crystal; symmetry; theory; result
PbTeO3; P4_1; r2SCAN with spin-orbit coupling; "spin splitting at the top of the valence band with the r2SCAN meta-GGA 24 meV; valence-band-edge Rashba constant calculated with r²SCAN 0.18 eV Å; single-axis spin fraction at the valence band edge in r²SCAN 87 %; r2SCAN overall share of valence-band-edge spins along a single axis 45 %; r2SCAN spin splitting at the conduction band minimum 65 meV"
BiI2Cl; C2/m; r²SCAN; "crystallographic density Dx 4.95 g/cm3; E_hull (compound itself excluded from the hull) 25 meV atom⁻¹; E_coh 2.24 eV atom⁻¹"
ordered In0.5Al0.5N; Pna2_1; r2SCAN, for one domain at 0 K; magnitude of d33 along [001] 5.4 pC/N
Cd2B2O5; P-1; r²SCAN; "hole effective mass in the heaviest direction 40.63 m0; VB1–VB2 splitting at the VBM 0.22 eV; minimum energy separation to the next conduction band for states near the CBM 1.77 eV; smallest energy separation to the next band among states near the valence band maximum 0.02 eV; energy of the lowest opposite-spin conduction state above the conduction band minimum 0.00 eV; magnitude of the exchange splitting of the valence band edge 0.00 eV"